DFT results

PdIn (space group Pm-3m), -3% uniaxial strain along [110] | PBEsol | density of electronic states g(E) within roughly 0.2 eV on either side of the Fermi level 0.342 states/eV per atom | average Fermi velocity 10.47 10⁵ m/s | energy relative to the unstrained structure 4.986 meV/atom | uniaxial stress σ (positive in tension) -2.314 GPa
TiPdSi₂ (space group Pmn2₁), -1% [001] uniaxial strain | PBE | density of electronic states g(E) within roughly 0.2 eV on either side of the Fermi level 0.422 states/eV per atom
TiRhCoAl (space group Pmmm) | LDA (VWN) | density of electronic states g(E) within roughly 0.2 eV on either side of the Fermi level 0.840 states/eV per atom | average Fermi velocity 2.599 10⁵ m/s | degree of spin polarisation around E_F 7.45 % | maximum local spin moment 0.216 μB
ScB₃N₄ (space group P6̄m2), lattice fixed to that of AlB₃N₄ | vdW-DF | density of electronic states g(E) within roughly 0.2 eV on either side of the Fermi level 0.136 states/eV per atom
IrAl (space group P3m1), (0001)-plane biaxial strain: -1% | PBE | density of electronic states g(E) within roughly 0.2 eV on either side of the Fermi level 0.538 states/eV per atom | energy relative to the unstrained structure 3.221 meV/atom | mean in-plane stress (negative in compression) -3.755 GPa
WMo3C4 (space group Pmm2), +2.4% biaxial strain in the (001) plane | r2SCAN | density of electronic states g(E) within roughly 0.2 eV on either side of the Fermi level 0.182 states/eV per atom | energy relative to the unstrained structure 28.93 meV/atom | mean in-plane stress (negative in compression) 18.07 GPa
RbInCuN2 (space group P-4m2) | LAK | density of electronic states g(E) within roughly 0.2 eV on either side of the Fermi level 0.136 states/eV per atom | degree of spin polarisation around E_F -98.08 % | maximum local spin moment 0.431 μB
β-Nb₂N (space group P3̄1m) | r2SCAN | density of electronic states g(E) within roughly 0.2 eV on either side of the Fermi level 0.361 states/eV per atom
InBNP (space group P3m1) | LDA | density of electronic states g(E) within roughly 0.2 eV on either side of the Fermi level 0.213 states/eV per atom | average Fermi velocity 9.444 10⁵ m/s
WMo (space group Pmmm), (100)-plane biaxial strain: -4.5% | PW91 | density of electronic states g(E) within roughly 0.2 eV on either side of the Fermi level 0.596 states/eV per atom
Ni6BSi2 (space group P-62m) | AM05 | density of electronic states g(E) within roughly 0.2 eV on either side of the Fermi level 0.446 states/eV per atom
CuNiO₄, 2D form | LDA | density of electronic states g(E) within roughly 0.2 eV on either side of the Fermi level 0.654 states/eV per atom | maximum local spin moment 0.000 μB
HfTiGe₂Si₂ (space group C2) | LDA | density of electronic states g(E) within roughly 0.2 eV on either side of the Fermi level 0.355 states/eV per atom
TaSi₃C₄ (space group Cm) | PBE | density of electronic states g(E) within roughly 0.2 eV on either side of the Fermi level 0.218 states/eV per atom
Ga₃Al₂NSb₄ (space group Imm2) | PBE | density of electronic states g(E) within roughly 0.2 eV on either side of the Fermi level 0.132 states/eV per atom
NiAs-type PtSb (space group P6₃/mmc) | r2SCAN | density of electronic states g(E) within roughly 0.2 eV on either side of the Fermi level 0.445 states/eV per atom | average Fermi velocity 7.588 10⁵ m/s
HfWC (space group P3m1) | PBEsol | density of electronic states g(E) within roughly 0.2 eV on either side of the Fermi level 0.358 states/eV per atom | average Fermi velocity 2.246 10⁵ m/s | Drude plasma energy ħω_p averaged over directions 1.586 eV | ħω_p,ab 1.550 eV | c-axis Drude plasma frequency 1.655 eV | orientation-averaged ρλ product 51.26 10⁻¹⁶ Ω m²
Hg3Bi (space group Fm-3m) | PBEsol (remark: doubtful) | density of electronic states g(E) within roughly 0.2 eV on either side of the Fermi level 0.483 states/eV per atom
As₃Al₂N₂P₃ (space group R3m), at a pressure of 2.5 GPa | LAK | density of electronic states g(E) within roughly 0.2 eV on either side of the Fermi level 0.150 states/eV per atom
TiWIr₂ (space group P4/mmm) | PBEsol | density of electronic states g(E) within roughly 0.2 eV on either side of the Fermi level 0.848 states/eV per atom | average Fermi velocity 4.444 10⁵ m/s
InAuO (space group Cmme), biaxially strained by -3% in the (100) plane, cell otherwise fixed | PBE | density of electronic states g(E) within roughly 0.2 eV on either side of the Fermi level 0.104 states/eV per atom
Mn₆AgZnN₂ (space group P4/mmm), +0.8% [100] uniaxial strain | PBEsol | density of electronic states g(E) within roughly 0.2 eV on either side of the Fermi level 0.807 states/eV per atom | degree of spin polarisation around E_F -14.64 % | maximum local spin moment 3.182 μB | energy relative to the unstrained structure 0.549 meV/atom | uniaxial stress σ (positive in tension) 2.001 GPa
Zr2Ti2NbN5 (space group C2/m) | SCAN | density of electronic states g(E) within roughly 0.2 eV on either side of the Fermi level 0.379 states/eV per atom
Ti3Co3Ge2Si (space group P-6), +3% shear strain between [11-20] and [1-100] | r²SCAN+rVV10 | density of electronic states g(E) within roughly 0.2 eV on either side of the Fermi level 0.695 states/eV per atom
TiWCr₂C₂ (space group P4mm), +0.75% [110] uniaxial strain | PBEsol | density of electronic states g(E) within roughly 0.2 eV on either side of the Fermi level 0.604 states/eV per atom | energy relative to the unstrained structure 0.987 meV/atom | uniaxial stress σ (positive in tension) 4.220 GPa
Pt₅InAs (space group P4/mmm) | PBE | density of electronic states g(E) within roughly 0.2 eV on either side of the Fermi level 0.184 states/eV per atom
MnFeCo3Ni3 (space group R-3m), +0.8% biaxial strain in the (0001) plane | PBEsol | density of electronic states g(E) within roughly 0.2 eV on either side of the Fermi level 1.198 states/eV per atom | degree of spin polarisation around E_F -16.06 % | maximum local spin moment 2.740 μB | energy relative to the unstrained structure 1.814 meV/atom | mean in-plane stress (negative in compression) 3.667 GPa
CaCNi3 (space group Pm-3m) | PBE | density of electronic states g(E) within roughly 0.2 eV on either side of the Fermi level 0.978 states/eV per atom | degree of spin polarisation around E_F -17.03 % | maximum local spin moment 0.115 μB | arithmetic mean of the Voigt and Reuss shear moduli 27.39 GPa | E_VRH 77.30 GPa | elastic modulus C11 226.5 GPa
W3Mo (space group P2/m), -0.8% biaxial strain in the (100) plane | rev-vdW-DF2 | density of electronic states g(E) within roughly 0.2 eV on either side of the Fermi level 0.496 states/eV per atom | average Fermi velocity 7.379 10⁵ m/s
HfTi₂NbN₄ (space group P2/m) | r2SCAN | density of electronic states g(E) within roughly 0.2 eV on either side of the Fermi level 0.405 states/eV per atom
CrTi₃MoN₅ (space group I4mm), lattice fixed to that of CrTi₃ZrN₅ | LDA | density of electronic states g(E) within roughly 0.2 eV on either side of the Fermi level 0.468 states/eV per atom | degree of spin polarisation around E_F -4.23 % | maximum local spin moment 2.324 μB
CuBiOTe (space group P4/nmm) | MS2 (remark: doubtful) | density of electronic states g(E) within roughly 0.2 eV on either side of the Fermi level 0.075 states/eV per atom